Computed values

formula	symmetry	functional	atomic volume [Å^3/atom]
hexagonal RbHf4N5	P-6m2	DFT (r2SCAN)	13.4
rhombohedral La3O	R-3c	DFT (r2SCAN)	28.1